Simulation summary

CrSbBi (C2/m) was studied in rev-vdW-DF2 (remark: doubtful: it relaxed to a cell whose proportions differ from the given one's by over 8%), where its near-Fermi-level density of states (DOS, window half-width ≈ 0.2 eV) equals 0.697 states/eV per atom.